Calculated properties

SiH2N(C(CH3)(NCH3))(CH3)* → SiHN(C(CH3)(NCH3))(CH3)* + H* on the Si-terminated IrSi(011) surface (b < a < c) was studied in harmonic transition-state theory on rev-vdW-DF2 (remark: this method missed its lab check on barriers; the saddle has no imaginary mode on a rigid slab; the barrier may be too low, as DFT didn't follow the whole path), where its 200 °C forward rate constant, log10(k/s⁻¹) equals 10.3, its 300 °C forward rate constant, log10(k/s⁻¹) equals 10.8, its 400 °C forward rate constant, log10(k/s⁻¹) equals 11.2 and its log10 kb (s⁻¹ per site, unit coverages) at 300 °C equals 6.6. Within harmonic transition-state theory on optB88-vdW//rev-vdW-DF2, the reaction Al(CH3)F* → AlF* + CH3* on Al-terminated Al3Ti(110) (remark: the same calculation in rev-vdW-DF2 missed its lab check on barriers) is found to have a 200 °C forward rate constant, log10(k/s⁻¹) of 6.8, a 300 °C forward rate constant, log10(k/s⁻¹) of 7.8, a 400 °C forward rate constant, log10(k/s⁻¹) of 8.5 and a log10 kb (s⁻¹ per site, unit coverages) at 300 °C of 12.4. the elementary step CH3C(C)C* + * → CH2C(C)C* + H* on Ru(10-15) was studied in harmonic transition-state theory on r2SCAN+rVV10//rev-vdW-DF2 (remark: the same calculation in rev-vdW-DF2 missed its lab check on barriers), where its 200 °C forward rate constant, log10(k/s⁻¹) equals 8.4, its 300 °C forward rate constant, log10(k/s⁻¹) equals 9.1, its 400 °C forward rate constant, log10(k/s⁻¹) equals 9.6 and its log10 kb (s⁻¹ per site, unit coverages) at 300 °C equals 6.1. Within harmonic transition-state theory on rev-vdW-DF2, the reaction HCOO* → CO2* + H* on Ir(111) (remark: this method missed its lab check on barriers) is found to have a 200 °C forward rate constant, log10(k/s⁻¹) of 2.6, a 300 °C forward rate constant, log10(k/s⁻¹) of 4.5, a 400 °C forward rate constant, log10(k/s⁻¹) of 5.8 and a log10 kb (s⁻¹ per site, unit coverages) at 300 °C of 2.3. Within harmonic transition-state theory on rev-vdW-DF2, the elementary step HCOO* + * → CO2* + H* on Cu(111) (remark: this method missed its lab check on barriers) is found to have a 200 °C forward rate constant, log10(k/s⁻¹) of 3.5, a 300 °C forward rate constant, log10(k/s⁻¹) of 5.3, a 400 °C forward rate constant, log10(k/s⁻¹) of 6.6 and a log10 kb (s⁻¹ per site, unit coverages) at 300 °C of 4.7. Within harmonic transition-state theory on rev-vdW-DF2, the reaction Ti(CH3CH(CH3)O)2(NH2)* → Ti(CH3CH(CH3)O)(NH2)* + CH3CH(CH3)O* on N/Ti-terminated TiN(100) (remark: this method missed its lab check on barriers) is found to have a 200 °C forward rate constant, log10(k/s⁻¹) of -2.1, a 300 °C forward rate constant, log10(k/s⁻¹) of 0.6, a 400 °C forward rate constant, log10(k/s⁻¹) of 2.4 and a log10 kb (s⁻¹ per site, unit coverages) at 300 °C of 7.9. splitting of chemisorbed SiH2Br2 into adsorbed SiH2Br and a bromine adatom on Si-terminated Mo3Si(110) was studied in harmonic transition-state theory on rev-vdW-DF2 (remark: this method missed its lab check on barriers; it probably has a faster way to split), where its 200 °C forward rate constant, log10(k/s⁻¹) equals 10.2, its 300 °C forward rate constant, log10(k/s⁻¹) equals 10.6, its 400 °C forward rate constant, log10(k/s⁻¹) equals 10.9, its log10 kb (s⁻¹ per site, unit coverages) at 300 °C equals 9.3 and its log10 γ at 300 °C, γ = reaction probability per gas-surface collision equals 0.0. Within harmonic transition-state theory on RPBE//rev-vdW-DF2, the reaction CHCC* → CH* + C2* on Si-terminated NiSi2(111) (remark: the surface itself rearranges; a much lower path may exist) is found to have a 200 °C forward rate constant, log10(k/s⁻¹) of -8.3, a 300 °C forward rate constant, log10(k/s⁻¹) of -4.6, a 400 °C forward rate constant, log10(k/s⁻¹) of -2.0 and a log10 kb (s⁻¹ per site, unit coverages) at 300 °C of 4.1. Within harmonic transition-state theory on optB88-vdW//rev-vdW-DF2, Al–Me-amd bond scission in Al(Me-amd)I2* to AlI2* + Me-amd* on the Al/Sc-terminated Al3Sc(111) slab (Me-amd: N,N'-dimethylacetamidinate) (remark: the same calculation in rev-vdW-DF2 missed its lab check on barriers; an adsorbate has partly split; DFT didn't follow the whole path) is found to have a 200 °C forward rate constant, log10(k/s⁻¹) of 2.0, a 300 °C forward rate constant, log10(k/s⁻¹) of 3.6 and a 400 °C forward rate constant, log10(k/s⁻¹) of 4.8. Within harmonic transition-state theory on rev-vdW-DF2, the dissociation of adsorbed MoNF4 into adsorbed MoF4 and N on Mo/N-terminated β-Mo2N(001) (remark: this method missed its lab check on barriers) is found to have a 200 °C forward rate constant, log10(k/s⁻¹) of -2.2, a 300 °C forward rate constant, log10(k/s⁻¹) of 0.6, a 400 °C forward rate constant, log10(k/s⁻¹) of 2.5 and a log10 kb (s⁻¹ per site, unit coverages) at 300 °C of -2.7. Within harmonic transition-state theory on RPBE//rev-vdW-DF2, the elementary step BH3* + * → BH2* + H* on Co(0001) is found to have a 200 °C forward rate constant, log10(k/s⁻¹) of 11.3, a 300 °C forward rate constant, log10(k/s⁻¹) of 11.7, a 400 °C forward rate constant, log10(k/s⁻¹) of 12.0, a log10 kb (s⁻¹ per site, unit coverages) at 300 °C of 10.9 and a log10 γ at 300 °C, γ = reaction probability per gas-surface collision of 0.0. Within harmonic transition-state theory on RPBE//rev-vdW-DF2, COH* dissociation into OH* and C* on the Si/Ti-terminated Ti5Si3(0001) surface (remark: the program warned about an electronic state; its magnetic state may differ from rev-vdW-DF2's) is found to have a 200 °C forward rate constant, log10(k/s⁻¹) of 8.4, a 300 °C forward rate constant, log10(k/s⁻¹) of 9.2, a 400 °C forward rate constant, log10(k/s⁻¹) of 9.8 and a log10 kb (s⁻¹ per site, unit coverages) at 300 °C of -8.2. Within harmonic transition-state theory on r2SCAN+rVV10//rev-vdW-DF2, the reaction Al(acac)I2* → Al(acac)I* + I* on Al/Ni-terminated NiAl(110) (acac: acetylacetonate) (remark: the same calculation in rev-vdW-DF2 missed its lab check on barriers) is found to have a 200 °C forward rate constant, log10(k/s⁻¹) of 9.7, a 300 °C forward rate constant, log10(k/s⁻¹) of 10.2, a 400 °C forward rate constant, log10(k/s⁻¹) of 10.6, a log10 kb (s⁻¹ per site, unit coverages) at 300 °C of -0.3 and a log10 γ at 300 °C, γ = reaction probability per gas-surface collision of 0.0. Within harmonic transition-state theory on r2SCAN+rVV10//rev-vdW-DF2, the elementary step C2H5* + * → C2H4* + H* on Rh(111) (remark: the same calculation in rev-vdW-DF2 missed its lab check on barriers; the slab's lower magnetic state isn't used) is found to have a 200 °C forward rate constant, log10(k/s⁻¹) of 10.0, a 300 °C forward rate constant, log10(k/s⁻¹) of 10.5, a 400 °C forward rate constant, log10(k/s⁻¹) of 10.8 and a log10 kb (s⁻¹ per site, unit coverages) at 300 °C of 6.0. Within harmonic transition-state theory on rev-vdW-DF2, Si* + WCl5* → SiCl* + WCl4* on Si-terminated tetragonal WSi2(112) (remark: this method missed its lab check on barriers; a lower path, on which other bonds change too, may exist; a reactant or product has no intact minimum) is found to have a log10(kf/s⁻¹) at 200 °C, per site at unit coverages of 2.1, a log10(kf/s⁻¹) at 300 °C, per site at unit coverages of 4.0 and a log10(kf/s⁻¹) at 400 °C, per site at unit coverages of 5.3. Within harmonic transition-state theory on RPBE//rev-vdW-DF2, the reaction MoH2Cp2* + H* → MoH2(Cp)* + CpH* on Mo(110) precovered with 11.4 H per nm² (supercell area of 1.75 nm²) (remark: an adsorbed state may be short-lived; the barrier may be far too high, as the path may not begin at the reactant's lowest pose; the barrier may be too low, as DFT didn't follow the whole path; DFT didn't follow the whole path; may be too fast, as any rise to the separated fragments isn't counted) is found to have a log10(kf/s⁻¹) at 200 °C, per site at unit coverages of -5.3, a log10(kf/s⁻¹) at 300 °C, per site at unit coverages of -2.1 and a log10(kf/s⁻¹) at 400 °C, per site at unit coverages of 0.2.